Computed values

r2SCAN predicts that YOsGeSi (P21/m) has a silicon electric field gradient (Vzz) of -2.85 ×10²¹ V/m² and an EFG asymmetry parameter η at the Si site of 0.53.

r2SCAN gives Cu6InZn (Pmm2) a zinc electric field gradient (Vzz) of 1.02 ×10²¹ V/m², an EFG asymmetry parameter η at the Zn site of 0.13, an absolute value of eQV_zz/h at the zinc nucleus of 3.00 MHz, a position of the highest-frequency peak in the zinc NQR spectrum of 0.896 MHz, an indium electric field gradient (Vzz) of 1.17 ×10²¹ V/m² and an EFG asymmetry parameter η at the In site of 0.92.

r2SCAN+rVV10 gives GeKSe3Tl (C2/m) a germanium electric field gradient (Vzz) of -5.71 ×10²¹ V/m², an EFG asymmetry parameter η at the Ge site of 0.96, an absolute value of eQV_zz/h at the germanium nucleus of 27.1 MHz and a position of the highest-frequency peak in the germanium NQR spectrum of 4.15 MHz.

r2SCAN gives Sr2Mg3Au4Al (P-4m2) a strontium electric field gradient (Vzz) of 0.24 ×10²¹ V/m², an EFG asymmetry parameter η at the Sr site of 0.40, an absolute value of eQV_zz/h at the strontium nucleus of 1.76 MHz, a position of the highest-frequency peak in the strontium NQR spectrum of 0.290 MHz, an aluminum electric field gradient (Vzz) of 1.28 ×10²¹ V/m² and an EFG asymmetry parameter η at the Al site of 0.00.

r2SCAN gives AgAuBaSn2 (I-4m2) a tin electric field gradient (Vzz) of 9.87 ×10²¹ V/m² and an EFG asymmetry parameter η at the Sn site of 0.58.

r2SCAN gives Mg2Pt9Cu (P4/mmm) a magnesium electric field gradient (Vzz) of -0.04 ×10²¹ V/m², an EFG asymmetry parameter η at the Mg site of 0.00, an absolute value of eQV_zz/h at the magnesium nucleus of 0.214 MHz, a position of the highest-frequency peak in the magnesium NQR spectrum of 0.064 MHz, a copper electric field gradient (Vzz) of -0.16 ×10²¹ V/m² and an EFG asymmetry parameter η at the Cu site of 0.00.

r2SCAN predicts that Ir2PtY3Zn3 (P-62m) has an yttrium electric field gradient (Vzz) of -3.13 ×10²¹ V/m², an EFG asymmetry parameter η at the Y site of 0.96, a zinc electric field gradient (Vzz) of -1.70 ×10²¹ V/m², an EFG asymmetry parameter η at the Zn site of 0.39, an absolute value of eQV_zz/h at the zinc nucleus of 5.00 MHz and a position of the highest-frequency peak in the zinc NQR spectrum of 1.46 MHz.

r2SCAN gives Al16Ir7Ti6 (Fm-3m) a titanium electric field gradient (Vzz) of 3.57 ×10²¹ V/m², an EFG asymmetry parameter η at the Ti site of 0.00, an absolute value of eQV_zz/h at the titanium nucleus of 21.3 MHz and a position of the highest-frequency peak in the titanium NQR spectrum of 4.57 MHz.

r2SCAN gives Na2(SH)(SeH) (Pmc21) a sodium electric field gradient (Vzz) of -0.48 ×10²¹ V/m², an EFG asymmetry parameter η at the Na site of 0.66, an absolute value of eQV_zz/h at the sodium nucleus of 1.19 MHz, a position of the highest-frequency peak in the sodium NQR spectrum of 0.640 MHz, a selenium electric field gradient (Vzz) of 42.5 ×10²¹ V/m² and an EFG asymmetry parameter η at the Se site of 0.00.

r2SCAN+U predicts that FeLi2O8P2 (P-1) has a phosphorus electric field gradient (Vzz) of 0.86 ×10²¹ V/m² and an EFG asymmetry parameter η at the P site of 0.26.

r2SCAN gives VMn5Si2 (R-3m) a vanadium electric field gradient (Vzz) of 0.24 ×10²¹ V/m², an EFG asymmetry parameter η at the V site of 0.00, an absolute value of eQV_zz/h at the vanadium nucleus of 0.296 MHz, a position of the highest-frequency peak in the vanadium NQR spectrum of 0.063 MHz and a silicon electric field gradient (Vzz) of -0.01 ×10²¹ V/m².

r2SCAN+rVV10 predicts that K5OBr2Cl (Immm) has an oxygen electric field gradient (Vzz) of -2.00 ×10²¹ V/m², an EFG asymmetry parameter η at the O site of 0.37, an absolute value of eQV_zz/h at the oxygen nucleus of 1.24 MHz, a position of the highest-frequency peak in the oxygen NQR spectrum of 0.362 MHz, a bromine electric field gradient (Vzz) of 0.60 ×10²¹ V/m² and an EFG asymmetry parameter η at the Br site of 0.45.

r2SCAN gives As2LaPd2Y (P-3m1) a lanthanum electric field gradient (Vzz) of 0.10 ×10²¹ V/m², an EFG asymmetry parameter η at the La site of 0.00, an absolute value of eQV_zz/h at the lanthanum nucleus of 0.477 MHz, a position of the highest-frequency peak in the lanthanum NQR spectrum of 0.102 MHz, an yttrium electric field gradient (Vzz) of 0.39 ×10²¹ V/m² and an EFG asymmetry parameter η at the Y site of 0.00.

r2SCAN predicts that InGa2Sn (P4/mmm) has an indium electric field gradient (Vzz) of -1.24 ×10²¹ V/m², an EFG asymmetry parameter η at the In site of 0.00, an absolute value of eQV_zz/h at the indium nucleus of 23.2 MHz, a position of the highest-frequency peak in the indium NQR spectrum of 3.87 MHz, a gallium electric field gradient (Vzz) of -1.74 ×10²¹ V/m² and an EFG asymmetry parameter η at the Ga site of 0.36.

r2SCAN+U gives MgO12P4V (C2/c) a magnesium electric field gradient (Vzz) of 0.58 ×10²¹ V/m², an EFG asymmetry parameter η at the Mg site of 0.05, an absolute value of eQV_zz/h at the magnesium nucleus of 2.77 MHz, a position of the highest-frequency peak in the magnesium NQR spectrum of 0.831 MHz, a vanadium electric field gradient (Vzz) of -2.28 ×10²¹ V/m² and an EFG asymmetry parameter η at the V site of 0.68.

r2SCAN+rVV10 predicts that AgAs2In3Te2 (P-4m2) has a silver electric field gradient (Vzz) of -3.48 ×10²¹ V/m², an EFG asymmetry parameter η at the Ag site of 0.00, an arsenic electric field gradient (Vzz) of -1.51 ×10²¹ V/m², an EFG asymmetry parameter η at the As site of 0.82, an absolute value of eQV_zz/h at the arsenic nucleus of 11.3 MHz and a position of the highest-frequency peak in the arsenic NQR spectrum of 6.27 MHz.

r2SCAN+U gives cobalt antimonate (P4_2/mnm) a cobalt electric field gradient (Vzz) of -11.4 ×10²¹ V/m², an EFG asymmetry parameter η at the Co site of 0.05, an absolute value of eQV_zz/h at the cobalt nucleus of 116 MHz, a position of the highest-frequency peak in the cobalt NQR spectrum of 24.8 MHz, an antimony electric field gradient (Vzz) of -4.03 ×10²¹ V/m² and an EFG asymmetry parameter η at the Sb site of 0.42.

r2SCAN gives KYHP3O10 (P-1) a potassium electric field gradient (Vzz) of -2.20 ×10²¹ V/m², an EFG asymmetry parameter η at the K site of 0.75, an absolute value of eQV_zz/h at the potassium nucleus of 3.20 MHz, a position of the highest-frequency peak in the potassium NQR spectrum of 1.74 MHz, an yttrium electric field gradient (Vzz) of -3.00 ×10²¹ V/m² and an EFG asymmetry parameter η at the Y site of 0.84.

r2SCAN gives Ni3B (Cmcm) a boron electric field gradient (Vzz) of -0.23 ×10²¹ V/m², an EFG asymmetry parameter η at the B site of 0.27, an absolute value of eQV_zz/h at the boron nucleus of 0.227 MHz and a position of the highest-frequency peak in the boron NQR spectrum of 0.115 MHz.

r2SCAN gives Li2La3In4 (C2/m) a lithium electric field gradient (Vzz) of 0.23 ×10²¹ V/m², an EFG asymmetry parameter η at the Li site of 0.00, an absolute value of eQV_zz/h at the lithium nucleus of 0.218 MHz and a position of the highest-frequency peak in the lithium NQR spectrum of 0.109 MHz.

r2SCAN+rVV10 gives C7H6Cl2N2O (P2_1/c) an oxygen electric field gradient (Vzz) of -14.1 ×10²¹ V/m², an EFG asymmetry parameter η at the O site of 0.41, an absolute value of eQV_zz/h at the oxygen nucleus of 8.73 MHz and a position of the highest-frequency peak in the oxygen NQR spectrum of 2.54 MHz.

r2SCAN gives HfPd8Zn2 (C2/m) a hafnium electric field gradient (Vzz) of -2.26 ×10²¹ V/m², an EFG asymmetry parameter η at the Hf site of 0.66, an absolute value of eQV_zz/h at the hafnium nucleus of 184 MHz, a position of the highest-frequency peak in the hafnium NQR spectrum of 37.6 MHz, a zinc electric field gradient (Vzz) of -1.82 ×10²¹ V/m² and an EFG asymmetry parameter η at the Zn site of 0.25.

r2SCAN predicts that Ag3Au4Ca2 (Fmmm) has a calcium electric field gradient (Vzz) of 1.09 ×10²¹ V/m², an EFG asymmetry parameter η at the Ca site of 0.18, an absolute value of eQV_zz/h at the calcium nucleus of 1.08 MHz and a position of the highest-frequency peak in the calcium NQR spectrum of 0.231 MHz.

r2SCAN+rVV10 predicts that cesium hexachlororuthenate(IV) (Fm-3m) has a cesium electric field gradient (Vzz) of -1.47 ×10²¹ V/m², an EFG asymmetry parameter η at the Cs site of 0.44, an absolute value of eQV_zz/h at the cesium nucleus of 0.122 MHz, a position of the highest-frequency peak in the cesium NQR spectrum of 0.026 MHz, a ruthenium electric field gradient (Vzz) of 21.2 ×10²¹ V/m² and an EFG asymmetry parameter η at the Ru site of 0.14.

r2SCAN gives HfNb3Ru4 (Pmmm) a hafnium electric field gradient (Vzz) of 1.17 ×10²¹ V/m², an EFG asymmetry parameter η at the Hf site of 0.21, an absolute value of eQV_zz/h at the hafnium nucleus of 95.0 MHz and a position of the highest-frequency peak in the hafnium NQR spectrum of 20.3 MHz.

r2SCAN predicts that AlF5Mg (C2/c) has a magnesium electric field gradient (Vzz) of -2.54 ×10²¹ V/m², an EFG asymmetry parameter η at the Mg site of 0.07, an absolute value of eQV_zz/h at the magnesium nucleus of 12.2 MHz, a position of the highest-frequency peak in the magnesium NQR spectrum of 3.66 MHz, an aluminum electric field gradient (Vzz) of 1.84 ×10²¹ V/m² and an EFG asymmetry parameter η at the Al site of 0.51.

r2SCAN gives FeNi4 (I4/m) an iron electric field gradient (Vzz) of 0.25 ×10²¹ V/m², an EFG asymmetry parameter η at the Fe site of 0.00, a nickel electric field gradient (Vzz) of -1.73 ×10²¹ V/m², an EFG asymmetry parameter η at the Ni site of 0.21, an absolute value of eQV_zz/h at the nickel nucleus of 6.79 MHz and a position of the highest-frequency peak in the nickel NQR spectrum of 3.42 MHz.

r2SCAN+U predicts that FeCm2SbO7 (Imma) has an iron electric field gradient (Vzz) of -5.64 ×10²¹ V/m², an EFG asymmetry parameter η at the Fe site of 0.64, an antimony electric field gradient (Vzz) of 12.6 ×10²¹ V/m², an EFG asymmetry parameter η at the Sb site of 0.30, an absolute value of eQV_zz/h at the antimony nucleus of 166 MHz and a position of the highest-frequency peak in the antimony NQR spectrum of 48.9 MHz.

r2SCAN+rVV10 predicts that RbTlGe2Br6 (C2/c) has a germanium electric field gradient (Vzz) of -8.87 ×10²¹ V/m², an EFG asymmetry parameter η at the Ge site of 0.10, an absolute value of eQV_zz/h at the germanium nucleus of 42.0 MHz and a position of the highest-frequency peak in the germanium NQR spectrum of 7.00 MHz.

r2SCAN predicts that F6KRb2Tl (C2/m) has a rubidium electric field gradient (Vzz) of -2.86 ×10²¹ V/m², an EFG asymmetry parameter η at the Rb site of 0.60, an absolute value of eQV_zz/h at the rubidium nucleus of 9.22 MHz, a position of the highest-frequency peak in the rubidium NQR spectrum of 4.88 MHz, a potassium electric field gradient (Vzz) of -1.13 ×10²¹ V/m² and an EFG asymmetry parameter η at the K site of 0.40.

r2SCAN predicts that Mn3Ni3S8 (R-3m) has a manganese electric field gradient (Vzz) of -0.52 ×10²¹ V/m², an EFG asymmetry parameter η at the Mn site of 0.94, an absolute value of eQV_zz/h at the manganese nucleus of 4.13 MHz and a position of the highest-frequency peak in the manganese NQR spectrum of 1.10 MHz.

r2SCAN predicts that titanium phosphide (P6_3/mmc) has a titanium electric field gradient (Vzz) of -5.21 ×10²¹ V/m², an EFG asymmetry parameter η at the Ti site of 0.00, an absolute value of eQV_zz/h at the titanium nucleus of 31.1 MHz, a position of the highest-frequency peak in the titanium NQR spectrum of 6.67 MHz, a phosphorus electric field gradient (Vzz) of 0.64 ×10²¹ V/m² and an EFG asymmetry parameter η at the P site of 0.00.